Computed values

Formula	System	Method	Remark	Intensity-weighted harmonic frequency ΣI_iω_i/ΣI_i [cm⁻¹]
SiO₂(101) (α-cristobalite, 4.9 single silanols/nm²)	band of the O-H stretch of weakly hydrogen-bonded OH bonded to Si (the lower in wavenumber of 2 such; 2 modes per cell) at the reacting site before the step O-H* + SiMe2(NMe2)2 → O-SiMe(NMe2)2* + CH4, simulation cell of 1.6 nm²	GGA-PBEsol	such values missed their lab check in r2SCAN+rVV10	3492